First-principles data

formula; space group; system; theory; remark; result; experiment
Si3Ge2Sn; Imm2; -; PET-OMAD-S (machine-learned potential); -; "Hill shear modulus 36.09 GPa; modulus of elasticity (Hill average) 92.32 GPa; Hill-averaged Poisson ratio 0.279; calculated Vickers hardness (empirical relation) 5.450 GPa; aggregate compressional wave velocity VP 5.298 km/s; isotropic aggregate VS 2.934 km/s"; -
Nb2ZrBa3O9; P-3m1; -; PBEsol; -; "C33 282.5 GPa; C44 108.8 GPa"; -
ZrTe2 (zirconium(IV) telluride); -; 2D sheet, ε_biax = +1.5% in plane; LDA; -; lowest zone-center optical phonon frequency (negative if imaginary) 99.55 1/cm; -
NiCuSe2S2; P2/m; +6.75% shear strain between [010] and [100]; SevenNet-0 (machine-learned potential); -; "E_strain 1.299 meV atom⁻¹; tangential stress 0.402 GPa"; -
Al2B3N4P; Cm; -; PET-OMAD-S (machine-learned potential); -; ΔEf -0.80 eV/atom; -
Au9HgSn2; C2; +1% biaxial strain in the (001) plane; r2SCAN; -; "electronic density of states near the Fermi level (within about 0.4 eV) 0.277 states/eV per atom; avg. in-plane stress (+ = tension) 0.697 GPa"; -
vacancy-ordered double perovskite Cs2SnBr6; Fm-3m; -; LDA; -; calculated direct gap Eg,dir 1.123 eV; -
MgCaAsI; Pmm2; -; LDA; -; calculated direct gap Eg,dir 1.375 eV; -
PbSnGe2; P-4m2; -; PBEsol; -; ΔEf 0.15 eV/atom; -
Ni; Fm-3m; +2.4% biaxial strain in the (111) plane, other dimensions held; EAM (force field); -; "E_strain 15.91 meV atom⁻¹; avg. in-plane stress (+ = tension) 9.086 GPa"; -
ordered Ba0.5Sr0.5ZrO3; P4/mmm; biaxially strained by -2.4% in the (110) plane; PBE; -; volume per atom 14.4 Å3/atom; -
HfSeTe; P-6m2; -; LDA; -; ΔEf -0.91 eV/atom; -
PtRhMo2; Pmm2; -; PBEsol; -; "cell parameter a 2.771 Å; length of lattice vector b 4.422 Å; unit-cell edge length c 4.782 Å; D_calc 13.88 g/cm³; mean nearest-neighbor separation 2.724 Å; distance from molybdenum to the closest atom in its first coordination shell 2.720 Å"; -
CrVTi4C4; C2/m; -; LDA; without LO-TO splitting; top zone-centre optical mode 752 1/cm; -
α-hafnium metal; -; -; PBEsol+U; -; calculated energy gap 0.00 eV; band gap = 0 eV (hcp, a metal, no gap)
6H-carborundum; P6_3mc; starting from P63mc structure 2; PET-OMAD-S (machine-learned potential); -; energy difference ΔE with respect to the zincblende phase 1.54 meV atom⁻¹; -
NbTiSr2O6; P4/mmm; +1.5% strain applied along the [100] axis; PBEsol; -; "unit-cell edge length c 7.900 Å; D_calc 5.461 g/cm³; mean nearest-neighbor separation 2.124 Å; distance from titanium to the closest atom in its first coordination shell 1.966 Å; longest Ti–X distance (X = first-shell neighbor) 2.009 Å; average strain perpendicular to the loading direction -0.294 %"; -
Zn3SeTe2; I-4m2; -; PBEsol; -; hole effective mass (harmonic mean over directions) 0.185 m₀; -
PdCeCd; P-62m; -; PET-OMat-S (machine-learned potential); -; ΔEf -0.58 eV/atom; -
Bi2Te3 (dibismuth tritelluride); -; 2D sheet; PBEsol+D3(BJ); -; lowest zone-center optical phonon frequency (negative if imaginary) 40.70 1/cm; -
h-BN; P63/mmc; +1% biaxial strain in the (0001) plane; GLLB-SC; doubtful; hole effective mass (harmonic mean over directions) 1.245 m₀; -
ordered MoS1.5Se0.5; P-6m2; P-6m2 ordering, 15% unlike pairs; r2SCAN; doubtful: it includes the strain energy of another functional's geometry; ΔE relative to the P3m1 configuration 2.176 meV atom⁻¹; -
B6As; R-3m; -; PET-OMAD-S (machine-learned potential); -; ΔEf -0.16 eV/atom; -
Fe2RuTiO6; R3; -; PBE; -; maximum local spin moment 3.617 Bohr magnetons; -